According to TASK, Sᵢ⁰ in monoclinic VAgK₂S₄ [C2/c, monoclinic] (periodic cell with 32 atoms) has a computed widest DOS gap near the Fermi level EF of 1.317 eV and a computed E_LUMO − E_HOMO of 1.317 eV. According to mBEEF, orthorhombic Ga₅P₃Sb₂ [Imm2, orthorhombic] has a computed widest DOS gap near the Fermi level EF of 0.517 eV and a computed E_LUMO − E_HOMO of 0.517 eV. According to DD-r2SCANH, V_Cl⁰ in rhombohedral ThOHCl [R-3m, rhombohedral] (periodic cell with 32 atoms) has a computed widest DOS gap near the Fermi level EF of 3.870 eV, a computed E_LUMO − E_HOMO of 1.947 eV, a net μ_spin per cell of 1 μB and a maximum site-projected spin moment of 0.046 μB. According to HSE, Seᵢ⁰ in rhombohedral SrBaSe₂O₆ [R-3, rhombohedral] (periodic cell with 30 atoms) has a computed widest DOS gap near the Fermi level EF of 4.384 eV and a computed E_LUMO − E_HOMO of 4.384 eV.